{"formula": "CsF₆NaPb", "sg": "P312", "xc": "r2SCAN+rVV10", "E_form [eV per atom]": -2.61}
{"formula": "CaInN", "sg": "P4/nmm", "xc": "HSE06", "E_form [eV per atom]": -0.51}
{"formula": "YLuGe2O7", "sg": "C2", "xc": "MACE-MPA-0 (machine-learned potential)", "E_form [eV per atom]": -2.80}
{"formula": "AuNaORb₂", "sg": "P4/mmm", "xc": "r2SCAN", "E_form [eV per atom]": -0.83}
{"formula": "BiLi₁₂Sb₃", "sg": "Pm3̄m", "xc": "r2SCAN", "E_form [eV per atom]": -0.73}
{"formula": "GeSc₃Te₂", "sg": "P3̄m1", "xc": "WC", "E_form [eV per atom]": -1.14}
{"formula": "Pb₃Se₂Sn₃Te₄", "sg": "C2/m", "xc": "r2SCAN+SOC", "E_form [eV per atom]": -0.37}
{"formula": "Pb₄S₃Se₃Sn₂", "sg": "C2/m", "xc": "LDA", "remark": "doubtful: it includes the strain energy of another functional's geometry", "E_form [eV per atom]": -0.49}
{"formula": "ordered Pt₅Si₀.₅Ge₀.₅", "sg": "P1̄", "xc": "N12", "remark": "doubtful: it relaxed to a cell whose proportions differ from the given one's by over 8%", "E_form [eV per atom]": -0.27}
{"formula": "Cd₄Se₅TeZn₂", "sg": "Cm", "xc": "PBEsol", "E_form [eV per atom]": -0.55}
{"formula": "Al₂AsGa₂Sb₃", "sg": "Pmm2", "xc": "r2SCAN", "E_form [eV per atom]": -0.29}
{"formula": "As₃Be₄Na₄P", "sg": "Imm2", "xc": "PBEsol", "E_form [eV per atom]": -0.39}
{"formula": "LaN₆W₂Y", "sg": "Amm2", "xc": "optB88-vdW", "E_form [eV per atom]": -1.28}
{"formula": "CTi₂Zr", "sg": "Cmmm", "xc": "r2SCAN", "E_form [eV per atom]": -0.52}
{"formula": "cesium hexachloroniobate(V)", "sg": "R3̄", "xc": "LDA", "E_form [eV per atom]": -1.72}
{"formula": "alane", "sg": "Immm", "xc": "HSE06+D3(BJ)", "remark": "doubtful: it includes the strain energy of another functional's geometry", "E_form [eV per atom]": 0.00, "expt.": "AlH3 (phase not stated): formation enthalpy = -11.4 kJ/mol (average value)"}